Calculated properties

Calculations on the (010) Co2PtNi4 surface (space group #44) (7.0 Å thin film) with r²SCAN yield a workfunction of 4.73 eV.

Calculations on neutral antisite bismuth on the antimony sublattice (site 1 of 2) in Y6As2Sb3Bi (space group #2) (36-site supercell, all Δμ = 0 relative to the elemental phases) with OFR2 (remark: doubtful: it includes the strain energy of another functional's geometry) yield a formation energy of 0.55 eV.

With r²SCAN, we obtain for iridium replacing platinum in Ti2Pt2InBi (space group #43) (1 of 8 replaced) a cell length a of 8.850 angstrom, a b of 8.842 angstrom, a cell length c of 12.56 angstrom, an average bond length at the dopant site (8 nearest neighbors) of 2.683 angstrom and a change in cell volume per atom of -0.113 %.

Calculations on neutral antisite sulfur on the germanium sublattice in Li2MgGeS4 (space group #82) (32-site supercell, all Δμ = 0 relative to the elemental phases) with MACE-MPA-0 (machine-learned potential) yield a formation energy of 3.65 eV.

Calculations on the (100) Pd6CuZn2 surface (space group #69) (4.0 Å thin film) with HSE yield a computed band gap of 0.00 eV.

With r²SCAN, we obtain for PdAg3 (space group #59) a computed band gap of 0.00 eV.

With v2-sregTM, we obtain for SbAt3 (space group #148) an orientationally averaged effective hole mass (harmonic average) of 0.707 m_0.

With r²SCAN, we obtain for Sc5SiSe2S2 (space group C2/m) a density of 4.068 g/cm^3, an average nearest-neighbor distance ⟨dNN⟩ of 2.625 angstrom, a cell length a of 12.01 angstrom, a b of 5.365 angstrom, a cell length c of 8.480 angstrom and a ∠(a, c) of the conventional cell of 134.8 degrees.

Calculations on the (100) FeCo4 surface (space group #87) (9.4 Å thin film) with r²SCAN yield a workfunction of 4.38 eV.

Calculations on W substituting for V in AlB2-type VB2 (space group P6/mmm) (25% W) with r²SCAN yield a cell length a of 3.013 angstrom, a cell length c of 3.070 angstrom, an average bond length at the dopant site (12 nearest neighbors) of 2.332 angstrom and a change in cell volume per atom of 3.475 %.

With BEEF-vdW, we obtain for LaCu3 (space group P63/mmc) a formation energy per atom of -0.14 eV atom⁻¹.

Calculations on SrCaAuN (space group #63) with PET-OMAD-S+D3(BJ) (machine-learned potential) yield a G_VRH of 37.52 GPa, a Young's modulus (Voigt–Reuss–Hill average) of 94.40 GPa, an isotropic Poisson ratio (VRH) of 0.258, a polycrystalline P-wave velocity of 4.037 km/s, a vt (polycrystal) of 2.306 km/s and an elastic Debye temperature θD of 281.4 K.

With GGA-PBEsol, we obtain for Ca4NiS6 (space group #167) an atomic volume of 20.2 Å³ per atom.

With r²SCAN, we obtain for Ge substituting for Si (next to 1 Ir, 4 Ni and 4 Pd) in IrPdNi2Si2 (space group P4mm) (1 in 8) a near-Fermi-level density of states (DOS, window half-width ≈ 0.4 eV) of 0.388 states/eV per atom.

Calculations on Ca substituting for La in SrLaAuIn (space group F-43m) (1 in 8) with WC yield a near-Fermi-level density of states (DOS, window half-width ≈ 0.4 eV) of 0.679 states/eV per atom.

With HSE, we obtain for yttrium replacing lanthanum in La2Rh2In (space group #127) (1 of 12 replaced) a substitution energy of -0.05 eV.

With GGA-PBEsol, we obtain for neutral interstitial helium in CaLaGaSi (space group #38) (supercell size: 28 atoms) a near-Fermi-level density of states (DOS, window half-width ≈ 0.4 eV) of 0.538 states/eV per atom.

With GGA-PBEsol, we obtain for a neutral lanthanum monovacancy (next to 3 Rh) in La8Rh3Co (space group #166) (24-site supercell, all Δμ = 0 relative to the elemental phases) a formation energy of 2.10 eV.

Calculations on the (001) Ta10W surface (space group #12) (6.2 Å thin film) with LDA (remark: doubtful: it includes the strain energy of another functional's geometry) yield a surface energy σ of 3.32 J m-2.

With r²SCAN, we obtain for Ir2PtNiSi4 (space group #38) a near-Fermi-level density of states (DOS, window half-width ≈ 0.4 eV) of 0.274 states/eV per atom.

With HSE, we obtain for oxygen replacing nitrogen in Mo3Zn2N (space group #213) (1 of 4 replaced) a computed ε(lowest unoccupied) − ε(highest occupied) of 0.000 eV.

Calculations on the (101) Ti4IrCo surface (space group #123) (11.5 Å thin film) with BLYP yield a near-Fermi-level density of states (DOS, window half-width ≈ 0.2 eV) of 0.954 states/eV per atom, a near-EF spin polarization of -0.18 % and a highest spin magnetic moment among all atomic sites of 0.134 μ_B.

With LDA, we obtain for rubidium replacing potassium in KIO3 (potassium iodate) (space group #161) (1 of 6 replaced) (remark: doubtful: it includes the strain energy of another functional's geometry) a substitution energy of -0.06 eV.

Calculations on a film, in (001) orientation, of MgRhZn (thickness: approx. 14 Å, indexing: ordered cell, substitution: Ag for outermost Mg) with HSE yield a workfunction of 4.88 eV.